Computed values

monoclinic As2 Se3 in C2/m, Al interstitial by r2SCAN+rVV10 with HSE06 band edges + a hydrogenic model with r2SCAN's band mass (remark: a lower state may be missing; this method missed its lab check) → (0/+1) donor level above the valence band 1.06 eV, donor ionization energy (0/+1) 0.00 eV
MgO (magnesium oxide), Hf at the Mg position, total magnetic moment 0 μB for q = +2 and 1 μB for q = +1 by r2SCAN meta-GGA (remark: this method missed its lab check) → (+1/+2) double donor level above the valence band 4.79 eV, (+1/+2) double donor level below the conduction band 0.90 eV
Pd_i (intralayer) in free-standing monolayer 2H-MoSe2 by rev-vdW-DF2 (remark: the same atoms are lower as another defect; such values missed their lab check) → (+1/+2) double donor level above the valence band -0.36 eV, (+1/+2) double donor level below the conduction band 1.85 eV, (+2/+1) transition level referenced to vacuum -5.89 eV, (0/+1) donor level above the valence band 0.26 eV, donor ionization energy (0/+1) 1.23 eV, (+1/0) transition level referenced to vacuum -5.27 eV
alpha-quartz SiO2 in P3221, As on Si's site next to C on O's site, net spin 2 μB at charge +3 and 1 μB at charge +2, in a metastable form at charge +2 by DD-r2SCAN (remark: it has rearranged away from the named sites; one charge is never the lowest (negative U); the same atoms are lower as another defect; the spin is unsure; the pair isn't bound at some charges; an unsure charge correction) → (+2/+3) triple donor level above the valence band 2.59 eV, (+2/+3) triple donor level below the conduction band 7.99 eV
Pt adatom on a freestanding 1T-phase HfSe2 monolayer by r2SCAN+rVV10 (remark: depends on the cell's size; such values missed their lab check) → (−2/−1) double acceptor level above the valence band 1.35 eV, (−2/−1) double acceptor level below the conduction band -0.40 eV, (-1/-2) transition level referenced to vacuum -4.55 eV
tetragonal GaAlSb2 (gallium aluminum antimonide) in P-4m2, Ta interstitial, ordered alloy by DD-RSH-CAM (remark: a lower state may be missing; spin-orbit coupling matters here, and is left out; less sure for a partly filled d or f shell; this method missed its lab check) → (+1/+2) double donor level above the valence band 0.50 eV, (+1/+2) double donor level below the conduction band 0.66 eV, (0/+1) donor level above the valence band 0.84 eV, donor ionization energy (0/+1) 0.33 eV
carbon on an outer N site in a free-standing MoSi2N4 monolayer by HSE06 hybrid DFT (remark: a shallow level, mostly set by the cell's size; depends on the cell's size; such values missed their lab check) → acceptor ionization energy (−1/0) 0.46 eV, (−1/0) acceptor level below the conduction band 1.83 eV, (0/-1) transition level referenced to vacuum -5.34 eV
Mg3CdTe4 in P-43m, H on Te's site, an ordered alloy by DD-RSH-CAM (remark: spin-orbit coupling matters here, and is left out; this method missed its lab check) → (−1/+1) transition level above the valence band 2.28 eV, (−1/+1) transition level below the conduction band 1.08 eV
ZnTe (zinc telluride), Ni at the Zn position, most favourable atomic arrangement for each defect charge by DD-r2SCAN (remark: not checked against measurements) → acceptor ionization energy (−1/0) 1.26 eV, pressure coefficient of the (0/-1) charge transition level with respect to the valence band edge -32 meV/GPa, d[E_C − ε(0/-1)]/dP 138 meV/GPa
amorphous Si3N4 with one added Au atom, mean over the most stable site of each cell by PBEsol on r2SCAN geometries (remark: not checked against measurements; a learned potential made the glass; charge or spin leaves the guest in some cells; the guest binds to a flaw of the glass in some cells; an electronic state is unsure; this method may prefer other sites; inside a band) → (+2/+3) triple donor level above the valence band -0.67 eV
orthorhombic As1 Ge1 Se1 in Pnna, Si interstitial by r2SCAN+rVV10 with HSE06 band edges (remark: a lower state may be missing; a charge may not be stable) → (−2/−1) double acceptor level above the valence band 1.64 eV, (−2/−1) double acceptor level below the conduction band 0.63 eV
cubic InAl3As4 (indium aluminum arsenide) in P-43m, Ge at the As position, ordered alloy by r2SCAN with HSE06 band edges (remark: this method missed its lab check) → acceptor ionization energy (−1/0) 0.49 eV, (−1/0) acceptor level below the conduction band 1.66 eV